## Sr2Mg (space group P4/mmm)
r2SCAN meta-GGA results
volume: 43.5 Å³/atom

## CaZnSi2 (space group Cmcm)
r2SCAN meta-GGA results
volume: 19.0 Å³/atom

## La2Au3Ga5 (space group Ibam)
r2SCAN meta-GGA results
volume: 20.6 Å³/atom

## Li3CaReN3 (space group R-3)
r2SCAN meta-GGA results
volume: 11.6 Å³/atom

## TiTaWRh (space group P4mm)
r2SCAN meta-GGA results
volume: 15.8 Å³/atom

## Ta4Nb3Fe (space group P4/mmm)
r2SCAN meta-GGA results
volume: 17.1 Å³/atom

## Ba7Te5Se (space group Cmcm)
r2SCAN+rVV10 results
volume: 43.3 Å³/atom

## La4Ga2C (space group I4/mmm)
r2SCAN meta-GGA results
volume: 29.3 Å³/atom

## La2Ag3Ga4Al (space group P-4m2)
r2SCAN meta-GGA results
volume: 20.9 Å³/atom

## MnFeB (space group P-1)
r2SCAN meta-GGA results
volume: 9.4 Å³/atom

## NaInZrBr6 (space group P-31c)
r2SCAN+rVV10 results
volume: 33.3 Å³/atom

## LiY5S6 (space group C2/m)
r2SCAN meta-GGA results
volume: 20.8 Å³/atom

## Y4PSe2 (space group R-3m)
r2SCAN+rVV10 results
volume: 25.3 Å³/atom

## Au3Zn2Sn2 (space group C2/m)
r2SCAN meta-GGA results
volume: 20.4 Å³/atom

## TbAgTe2 (space group P-42_1m)
r2SCAN+rVV10 results
volume: 29.3 Å³/atom

## Y4Mg3Ir (space group P4/mmm)
r2SCAN meta-GGA results
volume: 25.5 Å³/atom

## La5Ag4Al (space group P4/mmm)
r2SCAN meta-GGA results
volume: 27.8 Å³/atom

## Hf6WBi2 (space group P-62m)
r2SCAN meta-GGA results
volume: 22.4 Å³/atom

## CoPdTeO6 (space group P-31c)
r2SCAN+U results
volume: 11.1 Å³/atom

## La8IrGa3 (space group P6_3mc)
r2SCAN meta-GGA results
volume: 30.2 Å³/atom

## LaAu6Zn6 (space group Immm)
r2SCAN meta-GGA results
volume: 17.2 Å³/atom

## CoIn2GeO6 (space group R3)
r2SCAN+U results
volume: 11.1 Å³/atom

## Nb3Pd2 (space group I4/mmm)
r2SCAN meta-GGA results
volume: 16.5 Å³/atom

## LaY2Mg (space group P4mm)
r2SCAN meta-GGA results
volume: 32.4 Å³/atom